Calculated properties

Compound	Space group	Case	Method	Remark	Substitution energy [eV]
AlBN2	P3m1	Mg substituting for Al, 1 in 9	DFT-LDA	doubtful: it includes the strain energy of another functional's geometry	3.56
Pt3 S1 Se7 Ti1	Pm	P dopant on a Se site (site 2 of 7), 1/14 substitution	GGA-PBE	doubtful: it includes the strain energy of another functional's geometry	0.56
Pt1 S2 Se2 Sn1	P3m1	P dopant on a S site (next to 3 Pt), 1/8 substitution	PET-OMat-S+D3(BJ) (machine-learned potential)	-	0.65
Au1 Na2	I4/mcm	Ag dopant on a Na site, 1/16 substitution	DFT-LDA	-	0.43
Mo1 S2 Te2 W1	P3m1	Ta dopant on a W site, 1/4 substitution	r2SCAN+rVV10	doubtful: it includes the strain energy of another functional's geometry	-1.16
Al3P2As	P1	Ge substituting for As (site 1 of 2), 1 in 4	RPBE	doubtful: it includes the strain energy of another functional's geometry	1.93
Ti2AlN	P63/mmc	O substituting for N, 1 in 8	GGA-PBEsol	-	-1.12
Ge3 N4	I-43d	C dopant on a N site, 1/16 substitution	GGA-PBEsol	-	2.52
Ba2 Nb1 O6 Ru1	Fm-3m	La dopant on a Ba site, 1/8 substitution	r²SCAN	doubtful: it includes the strain energy of another functional's geometry	-1.25
Al10 Mo1 W1	P312	Zn dopant on an Al site (site 4 of 5), 1/30 substitution	PET-MAD-S 1.6 (machine-learned potential)	-	0.64
Ni1 Pd1 Si2	Pmn2_1	In dopant on a Si site (site 2 of 2), 1/16 substitution	PET-OMat-S (machine-learned potential)	-	0.68
Li1 Na1 Nb2 O6	R3	Mg dopant on a Li site, 1/4 substitution	MACE-MPA-0 (machine-learned potential)	-	-1.36